Computed values

Boltzmann equation in PET-MAD, on a structure that the potential relaxed and DFT didn't predicts that ordered Mg0.75Zn0.25Te (P-43m) (temperature: 300, grain: 20) has an average phonon thermal conductivity at 300 K from Boltzmann transport with an ML potential of 12.60 W/(m K), a BTE-calculated κ_latt in the direction of easiest heat flow at 300 K (ML interatomic potential) of 12.60 W/(m K), a smallest eigenvalue of κ_lat (ML potential, phonon BTE, T = 300 K) of 12.60 W/(m K), a ratio of κL along the most conductive direction to that along the least conductive at 300 K (Boltzmann transport, ML interatomic potential) of 1.00, an average lattice thermal conductivity without isotope scattering at 300 K from the Boltzmann transport equation with a machine-learned interatomic potential of 13.14 W/(m K) and a mean frequency-normalised phonon linewidth at 300 K from MLIP-based Boltzmann transport of 0.90 %.